DFT results

PBE+D3 gives α-Ga4GeO8 (+1% equibiaxial strain in (010)) an electron effective mass of 0.25 m_e. GGA-PBEsol predicts that Li8GeO6 (R-3) has an electron effective mass of 0.65 m_e. GGA-PBEsol predicts that a sheet of TlF has an electron effective mass of 0.35 m_e. GGA-PBEsol gives Y2ScInN4 (P2/m) an electron effective mass of 0.26 m_e. r²SCAN+SOC gives BeCdHgSe3 (P3m1) an electron effective mass of 0.08 m_e. GGA-PBE gives In2GaSe3 (C2/m) an electron effective mass of 0.19 m_e. GGA-PBEsol gives a 2D slab of WMoS4 (+0.75% uniaxial strain along the shortest lattice vector) an electron effective mass of 0.40 m_e. r²SCAN predicts that InAl2N3 (Cmc21) (+1.5% uniaxial deformation along [001]) has an electron effective mass of 0.25 m_e. GGA-PBEsol predicts that ZrSiO4 (Pmn21) has an electron effective mass of 0.83 m_e. LDA gives PbZrO3 (Amm2) (+1.6% biaxial strain in the (010) plane, other dimensions held) an electron effective mass of 0.34 m_e. GGA-PBEsol predicts that GeSe (P63mc) (at 2 GPa) (remark: doubtful: the gap is so narrow that the bands may be inverted) has an electron effective mass of 1.09 m_e. GLLB-SC gives Ge3SiO8 (P2/m) (at 10 GPa) an electron effective mass of 0.36 m_e. r²SCAN+D3(BJ) gives BrF3 (Cmc21) (+1% uniaxial deformation along [001]) an electron effective mass of 1.50 m_e. GGA-PBE gives Ga3P2As (Imm2) (under uniaxial strain of +2.4% in the [001] direction, other dimensions fixed) an electron effective mass of 0.06 m_e. GGA-PBE predicts that a 2D slab of Sn2SSe3 (remark: doubtful) has an electron effective mass of 0.34 m_e. GGA-PBE gives SnGeSi4N8 (Pm) ((001) biaxial strain, ε∥ = +3%, ε⊥ = 0) an electron effective mass of 0.35 m_e. LAK predicts that CsBr (Fm-3m) (on the lattice of CsCl) (remark: doubtful) has an electron effective mass of 0.54 m_e. PBE+D3(BJ) predicts that TaVSe5 (Pm) (remark: doubtful: the gap is so narrow that the bands may be inverted) has an electron effective mass of 1.41 m_e. PW91 gives SnGeSeTe (R3m) an electron effective mass of 0.27 m_e. PBE+D3(BJ) gives LiBaBi (P-62m) an electron effective mass of 0.22 m_e. GFN1-xTB (tight binding) gives SnSi3C4 (Amm2) (+1.6% uniaxial deformation along [100]) an electron effective mass of 0.42 m_e. GGA-PBE gives Ag5Cl3I2 (Immm) (+2% equibiaxial strain in (001)) an electron effective mass of 0.21 m_e. GGA-PBEsol predicts that Al4PAs2Sb (Pm) (remark: doubtful) has an electron effective mass of 0.19 m_e. GGA-PBEsol predicts that CdBe4S5 (R3m) has an electron effective mass of 0.59 m_e.